Computed values

NbCuSi2 (space group P4/nmm); r²SCAN; G 115 GPa; E 283 GPa
Au2CdBi (space group P-6m2); r²SCAN; net spin moment 0.00 μB per atom
PrBaLiTe₃ (space group Cmcm, no. 63); PBE; enthalpy of formation -1.50 eV/atom
gadolinium disulfide (space group P2₁/c, no. 14); PBE; average volume per atom 20.8 A^3/atom
Rb2HgTe2 (space group Ibam); PBE; mass per unit volume 4.76 g/cc; formation energy with respect to competing phases -36 meV per atom; atomization energy per atom 2.08 eV/atom
K2AuBi (space group Cmcm); r2SCAN with spin-orbit coupling; signed inversion gap at the r2SCAN level (positive if normal, negative if inverted) 1.27 eV
RuZr₄B₂As (space group I4/mcm, no. 140); r²SCAN; enthalpy of formation -0.88 eV/atom
AgMoO2F4 (space group P-1); HSE06; maximum on-site magnetic moment 0.61 μ_B; saturation magnetization 0.00 T